Computed values

orthorhombic V3SiC [Cmcm, orthorhombic]
functional: r²SCAN
direction-averaged coefficient of linear thermal expansion (CLTE) at 300 K: 7.1 ×10⁻⁶ K⁻¹
mean CLTE, 300 K to 1000 K: 8.4 ×10⁻⁶ K⁻¹
direction-averaged linear thermal expansivity at 300 K from a full quasi-harmonic calculation: 7.3 ×10⁻⁶ K⁻¹
electronic thermal expansion coefficient αel: 0.2 ×10⁻⁶ K⁻¹
Grüneisen parameter γ at 300 K: 1.64
(∂P/∂T)_V at 300 K: 4.7 MPa/K

monoclinic K2Cu2ThS4 [C2/m, monoclinic], hole-type charge carriers
functional: HSE06 + SOC
peak thermoelectric power factor per relaxation time at 300 K: 11 ×10¹⁰ W/(m K² s)
peak thermoelectric power factor per relaxation time at 600 K: 18 ×10¹⁰ W/(m K² s)
peak thermoelectric power factor per relaxation time at 900 K: 23 ×10¹⁰ W/(m K² s)

tetragonal GeSiO4 [I-4, tetragonal]
functional: r²SCAN
ion-clamped dielectric constant: 2.37
ε0 − ε∞: 1.94
real part of the refractive index: 1.54
birefringence δ: 0.009
below-gap reflectance: 0.045
electronic contribution to the polarizability: 6.87 Å³ per formula unit

orthorhombic Rh2Se3 [Pbcn, orthorhombic], hole-type charge carriers
functional: r2SCAN + SOC
remark: The undoped crystal's own electrons and holes change the coefficient by 10 μV/K or more up to 10²⁰ per cm³ at 300 K, up to 10²⁰ at 600 K and up to 10²¹ at 900 K, and the second set's often at heavier doping and lower temperature too. Those values, of which some even have their sign reversed, hang on the overlap, and on giving electrons and holes the same relaxation time. r2SCAN can close a real gap. HSE06 gives these bands a gap of 0.20 eV
thermopower at 300 K for a doping level of 1e+18 cm⁻³: -14 μV K⁻¹
thermopower at 300 K for a doping level of 1e+19 cm⁻³: -12 μV K⁻¹
thermopower at 300 K for a doping level of 1e+20 cm⁻³: 14 μV K⁻¹
thermopower at 300 K for a doping level of 1e+21 cm⁻³: 53 μV K⁻¹